DFT results

formula  symmetry  case  theory  remark  result
MgYCuP2  P3m1  -  rVV10  -  electron band mass 0.48 m₀
PdCsTe  C2/m  neutral Pd vacancy (V_Pd), 36-atom supercell  HSE  -  DOS near EF (about ±0.4 eV) 0.260 states/eV per atom
TiCuB  Cmcm  (001) surface, 4.5 Å film  r²SCAN  -  specific surface energy 2.89 J m⁻²
ZrHf2S2Se4  C2/m  -  rVV10  -  mean atomic volume 24.9 Å³/atom
(110) MnTa surface  Pm-3m  8.6 Å thick film  DFT-LDA  -  workfunction 5.02 eV
PtHf2Se4Te2  Cm  ultrathin sheet, 2L  r2SCAN+D3(BJ)  -  cleaving energy 0.39 J m⁻²
Al2GaB2As5  R3m  -  GGA-PBEsol  -  calculated band gap Eg 0.21 eV
Ag2AlBS4  C2  -  GGA-PBEsol  -  strong-absorption onset (α = 10 μm⁻¹) 2.991 eV; reflectance R at λ = 589 nm 25.04 %; refractive index at 589 nm 3.003; extinction coefficient κ (λ = 589 nm) 0.001; refractive index at 193 nm 2.372; extinction coefficient κ (λ = 193 nm) 1.710
Ga2Al2NPAs2  C2  -  GFN1-xTB (tight binding)  -  mean atomic volume 19.4 Å³/atom
HfSn4Se10  P-3m1  As substituting for Se (site 3 of 5), 1 in 30  HSE06+D3(BJ)  doubtful  calculated maximum gap around the Fermi energy 0.764 eV
Bi3Hf2Cu  P-4m2  neutral Bi vacancy (V_Bi) (5-fold site), 24-atom supercell  GGA-PBEsol  -  DOS near EF (about ±0.4 eV) 0.582 states/eV per atom
Hg2Cu4Si2S4TeSe3  P1  -  PET-OMat-S (machine-learned potential)  -  polycrystalline shear wave velocity 2.079 km/s; Debye temperature derived from elastic moduli 247.6 K